reaction AlH(N(CH3)2)2* → Al(N(CH3)2)2* + H* on Al/Ni-terminated NiAl(110)
functional: rev-vdW-DF2
remark: this method missed its lab check
activation barrier from the adsorbed reactant: 0.20 eV
energy of the transition state relative to the gas-phase reactant: -2.47 eV

a-HfO<sub>2</sub> slab with 6.7 surface OH per nm², reaction O-H* + AlMe2(OiPr) → O-AlMe(OiPr)* + CH4 (AlMe2(OiPr) = isopropoxodimethylaluminium), cell footprint 1.19 nm²
functional: r2SCAN+rVV10
remark: this method missed its lab check on barriers; includes a rearrangement of the surface; one patch of a glass that a learned potential made
activation barrier (from the adsorbed state): 0.93 eV

non-crystalline SiCN hydrogenated to 21 at.% H (cell formula Si<sub>46</sub>N<sub>32</sub>C<sub>26</sub>H<sub>28</sub>), reaction Si-H + NH3 → Si-NH2 + H2 of one molecule with one Si-H bond, at one 1.49 Å bond picked for a low transition state, with the attacked Si bonded to 1 H and 3 C, and the leaving H to 1 Si, in the product
functional: r2SCAN+rVV10
remark: the glass is a bond-switching model
distance from the attacked Si to the molecule's N: 1.71 Å

α-cristobalite SiO2(101) with 2.4 OSiMe3 and 2.4 OH per nm², recoil ejection of CH3 from the surface, CH<sub>3</sub> recoiling as a unit along the outward normal, bound to the surface by 1 C–Si bond, its C initially 1.00 Å below the uppermost atom, 1.63 nm² supercell at 0 K
functional: RPBE on r2SCAN geometries
remark: not checked against measurements
frozen-atom removal energy (to take neutral CH3 far away with every atom frozen): 3.97 eV

amorphous InGaZnO4 of low density (4.75 g/cm³), O atom (bonded to 3 In and 1 Zn; 3.19 Å from the defect) at interstitial H (charge +1; as a hydroxyl; nearest metals In at 2.8 Å, In at 2.8 Å, Ga at 2.8 Å, In at 2.9 Å and Ga at 2.9 Å)
functional: r²SCAN
remark: not checked against measurements; a learned potential made the glass; without the cell's charged background, about 0.2 eV higher per unit of positive charge; with the core hole its sign may differ
initial-state O 1s binding-energy shift (relative to its element's mean in the defect-free film): 0.24 eV
initial-state O 1s binding-energy shift (relative to the same atom without the defect): 0.13 eV

Mo(110) with half a monolayer of O adsorbed at three-fold hollows in a (2×1) pattern, N atom (in C6H18HfN3; bonded to 2 C and Hf; one of 2 alike) of reacted Hf(NMe2)4 (split into C6H18HfN3 (on Mo and O) and C2H6N (on Mo)), coverage 0.89 × 10¹⁴ cm⁻²
functional: PBEsol ΔSCF on r2SCAN+rVV10 geometries
remark: its lab check passed, but had no case like this; other products may be lower; the hole is probably overscreened in this small cell
core-level N 1s binding energy (from the Fermi level, calibrated to one measured line): 398.09 eV

p(2×2) asymmetric-dimer reconstruction of clean Ge(100), Cl atom (in Cl3Hf; bonded to Hf; Cl-Hf 2.29 Å) of the adsorbed product of the step HfCl4 → HfCl3* + Cl*, coverage 0.78 × 10¹⁴ cm⁻²
functional: HSE06 ΔSCF on r2SCAN+rVV10 geometries
remark: its lab check passed, but had no case like this; the product may have lower forms; less sure, as electrons probably drifted into a level that the hole pulls down
core-level Cl 2p3/2 binding energy (from the vacuum level of the adsorbate-free surface, calibrated to one measured line): 203.97 eV

p(2×2) asymmetric-dimer reconstruction of clean Si(100), C atom (in C2H5; bonded to 2 H and C, and to Si of the surface) of reacted AlEt3 (split into C4H10Al (on Si) and C2H5 (on Si)), coverage 0.85 × 10¹⁴ cm⁻²
functional: HSE06 ΔSCF on r2SCAN+rVV10 geometries
remark: not checked against measurements; other products may be lower
core-level C 1s binding-energy shift (relative to C bonded to 2 H, C and Al in gaseous AlEt3): -0.43 eV

amorphous In-Ga-Zn oxide (In:Ga:Zn = 4:1:1), O atom (bonded to 3 In; 2.76 Å from the defect) at an O vacancy holding two H (charge +2; as one H on metal and a hydroxyl; the missing O was bonded to 4 In; nearest metals In at 2.1 Å, In at 2.2 Å, In at 2.3 Å, In at 2.7 Å and In at 3.6 Å)
functional: HSE06 on r2SCAN geometries
remark: such values missed their lab check; a learned potential made the glass; includes a lasting rearrangement of the glass
quadrupole coupling C_Q of ¹⁷O: 4.80 MHz

a Si dangling bond (backed by two N and one O) near the interface of Si2N2O on Si(001), 3.5 Å into the amorphous Si2N2O from interface 1, total charge +1, reaction: among the atoms of Si-H + H on an anion, a step that breaks O-H and forms H-H
functional: HISS
remark: one path at one site in one model; the H2 is bound to the site; the end is hardly a minimum; not checked against measurements
energy of the final state relative to the neutral dangling bond alone, H2 in the gas and a hole at the valence edge of Si: -0.13 eV

bare Ru(0001), ordered monolayer of the alkyne C6H10 (R-C≡CH → RCC* + ½ H2, R = butyl), 4.54 molecules per nm², 2 per cell
functional: rev-vdW-DF2
remark: this kind of calculation missed its lab check; such changes were mostly too negative
change in work function on coating: -1.40 eV

the reaction Hacac* → acac* + H* on Sc/Si-terminated ScSi(010) (axes c < a < b), Hacac: acetylacetone (enol), acac: acetylacetonate
functional: harmonic transition-state theory on r2SCAN+rVV10//rev-vdW-DF2
remark: the same calculation in rev-vdW-DF2 missed its lab check on barriers; the program warned about an electronic state
log10 of the forward rate constant in s⁻¹ (200 °C): 5.6
log10 of the forward rate constant in s⁻¹ (300 °C): 6.9
log10 of the forward rate constant in s⁻¹ (400 °C): 7.8
log10 of the backward rate constant in s⁻¹ (300 °C, per site at unit coverages): -1.5
log10 of the reaction probability per collision from the gas (300 °C): 0.0

gas-phase ligand exchange MoO2(acac)2 + Si2H6 → MoH(O)2(acac) + CH3C(O)CHC(CH3)OSiH2SiH3, acac: acetylacetonate
functional: PBE0-D3(BJ)//ωB97X-D3(BJ)
remark: not checked against measurements; part of the path wasn't followed, so the barrier may be higher
activation enthalpy at 298 K (from separated reactants, singlet path): 124.5 kJ/mol

free-standing (01-12)-cut membrane of corundum-structured Al<sub>2</sub>O<sub>3</sub> (R-3c) comprising 3 cationic layers, bare slab, Miller indices for a 4.8 × 4.8 × 13.0 Å cell
functional: r2SCAN+rVV10
remark: not checked against measurements
surface stress along the cell's 4.75 Å edge (positive if tensile): -1.86 N/m
surface stress perpendicular to the cell's 4.75 Å edge (positive if tensile): 0.55 N/m
magnitude of the shear surface stress along the cell's 4.75 Å edge: 0.61 N/m

second TS of NH<sub>3</sub>-promoted hydrolytic Si–O bond scission in aqueous Si(OH)<sub>2</sub>F-OSiH<sub>3</sub> (a molecular model of SiO<sub>2</sub>), 3 further explicit waters, etchant at 1 mol/L, associative path; at this point: Si-O breaks
functional: B3LYP-D4/C-PCM
Si-O distance (bond to the leaving group): 2.360 Å
magnitude of the imaginary frequency: 113 cm-1

zinc-blende SiC (3C, F-43m) with 3.7% In substitution on the C sublattice (1.8×10²¹ dopants/cm³), non-SOC calculation, ordered array of neutral impurities, host at its undoped r2SCAN lattice constants
functional: r²SCAN
remark: not checked against measurements
shift of the valence band edge on doping (aligned at the host's cores): -0.253 eV
spectral weight kept by the valence band edge: 79 %
share of the valence band edge on In: 0.9 %
spin splitting of the valence band edge (minority minus majority): 0.004 eV
shift of the conduction band edge on doping (aligned at the host's cores): 0.022 eV
spectral weight kept by the conduction band edge: 89 %

an isolated pair of neutral Cl and Mo atoms, lowest electronic state found, relative to the separate atoms
functional: scalar-relativistic ωB97M-V
remark: not checked against measurements
interaction energy (0.6 Å apart): 757.2 eV
interaction energy (0.7 Å apart): 465.9 eV
interaction energy (0.8 Å apart): 293.2 eV
interaction energy (0.9 Å apart): 183.6 eV
interaction energy (1 Å apart): 115.1 eV
interaction energy (1.1 Å apart): 73.89 eV

amorphous indium gallium zinc oxide with an atomic ratio of In:Ga:Zn = 2:1:1, O atom (bonded to 3 In and 1 Zn; 2.69 Å from the defect) at an O vacancy holding two H (charge +2; as one H on metal and a hydroxyl; the missing O was bonded to 3 In and 1 Zn; nearest metals Zn at 1.8 Å, In at 2.1 Å, In at 2.4 Å, In at 2.4 Å and Ga at 3.8 Å)
functional: HSE06 on r2SCAN geometries
remark: such values missed their lab check; a learned potential made the glass
quadrupole coupling C_Q of ¹⁷O: 2.81 MHz

beta-Si<sub>3</sub>N<sub>4</sub> (0001) surface bearing 6.0 NH<sub>2</sub> and 6.0 NH per nm², etch step (*N)2(*NH)SiF + COF2(g) → (*N)2SiF2 + *NH(COF) (COF2 breaking the Si-N back bond (to *NH)), simulation cell with a 1.50 nm² cross-section parallel to the surface
functional: r2SCAN+rVV10
zero-point correction to the activation barrier (from the adsorbed state): 0.00 eV
zero-point correction to the transition-state energy (relative to the separated reactants): 0.02 eV
zero-point correction to the adsorption energy before reaction: 0.02 eV
zero-point correction to the reaction energy (from the separated reactants to the product): 0.06 eV

shorted metal-ferroelectric-metal structure of Pca2_1 Hf<sub>0.5</sub>Zr<sub>0.5</sub>O<sub>2</sub>(001) with O-terminated RuO<sub>2</sub>(100) as top and bottom electrodes, 8 cation planes thick, ordered alloy, rutile RuO2 strained to fit the film, abrupt single-domain model, polarization counted from cubic fluorite, polarized from bottom to top, with one O vacancy in the outermost layer at the bottom interface, one per 79 Å², neutral cell
functional: r2SCAN+rVV10
remark: not checked against measurements; the film became distorted at an interface
number of electrons that the defect gives the bottom electrode's own atoms (Bader): 0.65
number of electrons that the defect gives the top electrode's own atoms (Bader): 0.08

tetragonal TiAlN<sub>2</sub> in I4<sub>1</sub>/amd, No. 141, Cu interstitial migration, chemically ordered alloy
functional: r²SCAN
Bader charge of Cu (in the lowest state): 0.09 e
magnetic moment of Cu (in the lowest state): 0.0 μB
relaxation volume (in the lowest state): 18.5 Å³
shortest Cu-N distance (in the lowest state): 1.85 Å
shortest Cu-Al distance (in the lowest state): 2.12 Å
shortest Cu-Ti distance (in the lowest state): 2.24 Å

hexagonal TaN in P-6m2, No. 187, free-standing (10-10) slab, 0.76 nm thick,, Ta-terminated upper face, dissimilar lower face, 6 atomic layers, I ∥ [1-210] at 300 K
functional: PBEsol on rescaled r2SCAN geometries
remark: not checked against measurements
ballistic conductance per width: 6.27 G₀/nm
ballistic conductance per cross-sectional area: 0.640 ×10¹⁵ S/m²
ratio to the bulk's ballistic conductance per area: 13.8
ratio to the bulk's conductivity (at the same constant relaxation time): 15.2

cubic Zr<sub>3</sub>In in Pm-3m, No. 221, DFT-r2SCAN optimised crystal structure
functional: HSE06 + Boltzmann transport with a constant relaxation time
remark: the same calculation in r2SCAN missed its lab check on Hall coefficients for a constant mean free path
ordinary weak-field Hall coefficient at 295 K (negative if electron-like): 3.73 ×10⁻¹⁰ m³/C

β-Ga2O3 in C2/m, Mo on Ga's site, in its lowest form at each charge
functional: HSE06
remark: the supercell may bias an open shell's anisotropy; not checked against measurements
lowest principal value of the elastic dipole (positive if it expands the crystal) (charge +2, Fermi level at the valence band top): 2.3 eV
middle principal value of the elastic dipole (positive if it expands the crystal) (charge +2, Fermi level at the valence band top): 6.0 eV
highest principal value of the elastic dipole (positive if it expands the crystal) (charge +2, Fermi level at the valence band top): 7.5 eV